AlInAs2 (P3m1) | HSE06 hybrid DFT | calculated lowest direct band-gap energy E_dir 1.373 eV
AlGaY2N4 (C2/m) | revTPSS | calculated band-gap energy 1.00 eV